Computed values

DD-r²SCAN predicts that a complex of a Si-for-Ga substitution and a Mg-for-Ga substitution in beta-Ga2O3 (lowest formation energy configuration for each q) (remark: the supercell may bias an open shell's anisotropy; not checked against measurements) has a slope of the formation energy with tensile biaxial strain in the (001) plane (charge +1, Fermi level at the valence band top) of 5 meV/% and a slope of the formation energy with tensile strain under uniaxial stress along [100] (charge +1, Fermi level at the valence band top) of -8 meV/%.